formula & symmetry & case & theory & remark & result \\
\hline
SrB2S4 & P21/c & S on B's site, site 4e at 0.27 0.73 0.82, in the growth that favours it most & r2SCAN with HSE06 band edges & further charges may be stable & formation energy with Fermi level in mid gap 2.31 eV \\
Pd5Te & C2/m & (001) surface, ending in half a plane of Te over Pd & r2SCAN & - & surface energy 1.17 J/m2 \\